Simulation summary

With r2SCAN+SOC, we obtain for intermetallic SrMgZn2Ga2 in P-3m1, No. 164 a density of states within about 0.2 eV of the Fermi level of 0.340 states/eV per atom.